Computed values

Crystal  Space group  System  Theory  n(0) (IPA)  Zero-frequency birefringence at the independent-particle level
sodium bismuth oxide NaBiO3  Cmcm  gap: HSE06, wavelength: 589, thickness: 500  r2SCAN with independent particles and HSE06's gap, at long wavelengths  2.14  0.086